zinc blende GaN co-doped with 16.7% Mg and 16.7% Si on the cation sites (unstressed, disorder represented by a single Ga32Mg8Si8N48 quasirandom cell) was studied in r²SCAN+rVV10, where its volume per cation site equals 22.19 Å³. Within r²SCAN+rVV10, HfO2:Ba (Pca2₁, 3.12% cation-site substitution, 1.56% of O sites vacant for charge balance) (stress-free, single Hf31BaO63 special quasirandom structure, collective polarization reversal through the Pbcm intermediate with oxygen crossing the cation planes) is found to have a volume per cation site (at the transition state) of 32.73 Å³ and a theoretical band gap (at the transition state) of 4.1 eV.